DFT results

SiCl3F adsorbed on Si-terminated ZrSi2(021) (axes c < a < b)
functional: rev-vdW-DF2
zero-point energy change on adsorption (ΔZPE): 0.02 eV
Bader charge on the adsorbate (net): -0.06 e
adsorbate-induced work function change, one adsorbate per 0.92 nm²: 0.10 eV
top harmonic vibrational frequency of the adsorbed species: 899 cm⁻¹

surface-bound AlI on aluminum-terminated NiAl(100)
functional: rev-vdW-DF2
zero-point energy change on adsorption (ΔZPE): 0.04 eV
Bader charge on the adsorbate (net): -0.11 e
adsorbate-induced work function change, one adsorbate per 1.0 nm²: 0.84 eV
top harmonic vibrational frequency of the adsorbed species: 393 cm⁻¹

AlF3 on aluminum-terminated D0₂₃-structured ZrAl3(110)
functional: rev-vdW-DF2
zero-point energy change on adsorption (ΔZPE): 0.01 eV
Bader charge on the adsorbate (net): -1.20 e
adsorbate-induced work function change, one adsorbate per 1.47 nm²: 0.52 eV
top harmonic vibrational frequency of the adsorbed species: 779 cm⁻¹

CH2CHNH2 adsorbed on Co/Si-terminated CoSi2(110)
functional: rev-vdW-DF2
zero-point energy change on adsorption (ΔZPE): 0.08 eV
Bader charge on the adsorbate (net): -1.07 e
adsorbate-induced work function change, one adsorbate per 1.21 nm²: -0.80 eV
top harmonic vibrational frequency of the adsorbed species: 3406 cm⁻¹